Simulation summary

When clinopyroxene zinc metasilicate [C2/c] is calculated with DFT-r2SCAN, the electrons per atom (filled shells, Zn 3d) is 9.9, the band centre from the valence band top (filled shells, Zn 3d) is -3.92 eV, the electrons per atom (filled shells, Si 3p) is 0.9, the band centre from the valence band top (filled shells, Si 3p) is -4.61 eV, the electrons per atom (filled shells, O 2p) is 5.2 and the band centre from the valence band top (filled shells, O 2p) is -2.88 eV. When ammonium aluminium borohydride (NH4Al(BH4)4) [Fddd] is calculated with r2SCAN+rVV10, the bulk over shear modulus is 2.55, the longitudinal sound speed is 4.73 km/s, the transverse sound speed is 2.40 km/s, the mean sound speed is 2.69 km/s, the Debye temperature is 395 K and the minimum lattice thermal conductivity is 1.3 W/(m K). When Zr10Al6O [P-31m] is calculated with DFT-r2SCAN, the field gradient Vzz (Al) is 1.50 ×10²¹ V/m², the field gradient's asymmetry (Al) is 0.21, the quadrupole coupling size (Al) is 5.32 MHz, the highest NQR line (Al) is 1.58 MHz, the field gradient Vzz (O) is 0.65 ×10²¹ V/m² and the field gradient's asymmetry (O) is 0.00. We ran DFT-r2SCAN on Sc3Ru2 [I4/mmm] and found that its bulk modulus is 103 GPa. When Cs4IrH6 [R-3c] is calculated with r2SCAN+rVV10, the permittivity at 633 nm (ε1) is 1.7 and the permittivity at 633 nm (ε2) is 0.38. We ran DFT-r2SCAN on Si3As4 [P-43m] and found that its field gradient Vzz (Si) is -0.20 ×10²¹ V/m², its field gradient's asymmetry (Si) is 0.00, its field gradient Vzz (As) is -11.0 ×10²¹ V/m², its field gradient's asymmetry (As) is 0.00, its quadrupole coupling size (As) is 82.7 MHz and its highest NQR line (As) is 41.3 MHz. When Rb2NaScCl6 [Fm-3m] is calculated with r2SCAN+rVV10, the distance to the next valence band is 0.00 eV. We ran r2SCAN shifted to the HSE06 gap on PbOs(PO4)2 [C2/m] and found that its refractive index at 589 nm (at 37° from a) is 2.05, its refractive index at 589 nm (at 37° from b) is 2.13 and its refractive index at 589 nm (nearly perpendicular to the ab plane) is 2.40.